Computed values

crystal & space group & functional & result \\
\hline
LaFe$_2$Al$_9$ intermetallic & I4$_1$/amd & DFT (r2SCAN) & La 5d orbital occupancy per atom 2.3; mean energy of the filled lanthanum 5d states measured from the Fermi level -2.69 eV; La 4f orbital occupancy per atom 0.2; mean energy of the filled lanthanum 4f states measured from the Fermi level -1.48 eV; Fe 3d orbital occupancy per atom 7.1; mean energy of the filled iron 3d states measured from the Fermi level -1.90 eV \\
cesium lithium cerium oxide (Cs$_2$Li$_2$CeO$_4$) & C2/m & DFT (r2SCAN) & O 2p orbital occupancy per atom 5.0; oxygen 2p band centre (filled states only, valence band top at zero) -1.09 eV \\